First-principles data

A surface Mo atom (bonded to 10 Mo, and to C of the adsorbate; level with the adsorbate-free surface's top heavy atom; one of 2 alike) beside the adsorbed product of the step InMe3 → InMe2* + Me* on bare Mo(110) surface (adsorbed at an areal density of 0.89/nm²) was studied in r2SCAN+rVV10 (remark: the product may have lower forms), where its d_min(Mo–Mo) equals 2.64 Å, its maximum bond distance r_max(Mo–Mo) equals 3.20 Å and its Mo–C bond length to the adsorbate equals 2.28 Å.